Simulation summary

Compound & Space group & Method & Atomic volume [Å³/atom] \\
\hline
BaIn2Te4 & Cccm & r2SCAN & 39 \\
Cr3Ni12Zn & P4/mmm & r2SCAN & 11 \\